Computed values

[r²SCAN+rVV10, averaged at 300 K] AgSTl (space group Pnma): mean hole effective mass m_h* = 0.79 mₑ
[r²SCAN] Au4NaZn2 (space group I4/mmm): ΔH_f = -0.29 eV atom⁻¹
[HSE06] KAsS2 (space group Cc): theoretical E_g (direct) = 2.81 eV
[HSE06+D3] Br2PdS (space group P-1): theoretical E_g (direct) = 2.49 eV, volumetric mass density = 5.06 g/cm³, ΔE vs. competing phases = 6 meV per atom
[HSE06] alpha-lithium hexafluoroaluminate: theoretical E_g (direct) = 10.70 eV
[r²SCAN] lithium metaphosphate (space group Cc): net magnetic moment μ = 0.00 μB per atom
[r²SCAN] Al3Cd3Li12Sn2 (space group R3m): volumetric mass density = 3.55 g/cm³, cohesive energy per atom = 2.27 eV atom⁻¹, DOS at E_F = 0.243 per eV per atom
[r²SCAN] ordered ZrTe0.75S0.25 (space group P-6m2): volumetric mass density = 7.12 g/cm³, cohesive energy per atom = 5.26 eV atom⁻¹, DOS at E_F = 0.139 per eV per atom